formula	space group	system	method	remark	result
TaNb2VN4	P-6m2	Ti substituting for V, 1 in 4	r²SCAN+rVV10	-	density of states within about 0.4 eV of the Fermi energy 0.260 states/eV per atom
Mg₃Ir₂RhIn₃ (101̄0) surface	No. 189	19.9 Å thick film	hybrid DFT (HSE06)	-	density of states within about 0.2 eV of the Fermi energy 0.323 states/eV per atom
TaMn₄Rh	No. 216	vanadium-for-Mn substitution, 1/16 substitution	DFT (r2SCAN)	doubtful: the average over energy may be far from the value at the Fermi level itself, and can even change the other way	density of states within about 0.4 eV of the Fermi energy 1.095 states/eV per atom
Y₃Rh₂In	No. 123	-	DFT (r2SCAN)	-	density of states within about 0.2 eV of the Fermi energy 0.492 states/eV per atom
Au₂ZnAt₄ (101) surface	No. 121	5.7 Å thick film	hybrid DFT (HSE06)	-	calculated direct gap Eg,dir 3.154 eV
SrFe₂OSe₂	No. 59	point defect Ba_Sr, 1/4 substitution	DFT-PBEsol	not the ground state; doubtful: the moment doesn't fit the electron count, so bands are partly filled on this k-mesh	calculated highest occupied to lowest unoccupied eigenvalue gap 0.000 eV
CuB₄O₇ (copper tetraborate)	No. 63	point defect Ge_B (site 2 of 2), 1/16 substitution	DFT (r2SCAN)	-	substitution energy E_sub 3.99 eV
Pb₂HgS₃ (100) surface	No. 12	12.0 Å thick film	r²SCAN+SOC	-	surface energy γ 0.25 J/m^2
AgBSe₂	-	point defect Ge_B in a sheet, 1/8 substitution	mBEEF	-	CBM depth below vacuum 5.06 eV
ordered W₀.₅Mo₀.₅Ge (112̄0) surface	No. 187	11.1 Å thick film	optB88-vdW	-	calculated E_gap 0.00 eV
Ti3ZnN	P63/mmc	(10-10) surface, 4.9 Å film	DFT-PBEsol	-	surface energy γ 2.14 J/m^2
rock-salt lead polonide (110) surface	-	13.9 Å thick film	DFT (r2SCAN)	-	calculated E_gap 0.70 eV
Pd₅In	No. 155	point defect Zn_Pd (next to 2 In and 10 Pd), 1/20 substitution	DFT-PBEsol	-	substitution energy E_sub -0.80 eV
ordered Ta₀.₅Nb₀.₅MoS₄	No. 25	point defect Bi_Nb, 1/4 substitution	DFT (r2SCAN)	-	density of states within about 0.4 eV of the Fermi energy 0.213 states/eV per atom
Cd₅Zn₂Se₃Te₄	No. 1	-	HSEsol	-	calculated largest spacing between adjacent energy levels near the Fermi level 1.425 eV; calculated highest occupied to lowest unoccupied eigenvalue gap 1.425 eV
La₂Ni₃PtGe₄	No. 21	point defect Si_Ge (site 1 of 3), 1/12 substitution	DFT-PBEsol	-	density of states within about 0.4 eV of the Fermi energy 0.601 states/eV per atom
MgS (magnesium monosulfide)	No. 136	(101) facet, 10.5 Å thick film	DFT-PBEsol	-	surface energy γ 0.64 J/m^2
In₂Te (010) surface	No. 63	12.9 Å thick film	hybrid DFT (HSE06)	doubtful: it includes the strain energy of another functional's geometry	surface energy γ 0.28 J/m^2
MgCo₂B₂	No. 139	-	DFT (LDA)	-	density of states within about 0.4 eV of the Fermi energy 0.346 states/eV per atom
Sb₂AsSe₂	No. 12	point defect Sn_Sb (3-fold site), 1/12 substitution	DFT (LDA)	doubtful: it includes the strain energy of another functional's geometry	substitution energy E_sub 0.24 eV
ordered Sc₂Cd₀.₅Zn₀.₅O₄	No. 216	-	HISS	-	calculated largest spacing between adjacent energy levels near the Fermi level 5.765 eV; calculated highest occupied to lowest unoccupied eigenvalue gap 5.765 eV
Ta₃V₂N₅	No. 187	point defect v_Ta× (site 1 of 2), 40-atom supercell, referenced to the pure elements	DFT-PBEsol	-	defect formation enthalpy ΔHf 3.81 eV
TaSn3S4Se4	Pm	sheet, 2 layers	DFT (LDA)	doubtful	density of states within about 0.2 eV of the Fermi energy 0.232 states/eV per atom
In₂AlN₃	No. 8	point defect Si_Al (site 1 of 2), 25% Si substitution	DFT (LDA)	-	calculated largest spacing between adjacent energy levels near the Fermi level 0.414 eV; calculated highest occupied to lowest unoccupied eigenvalue gap 0.000 eV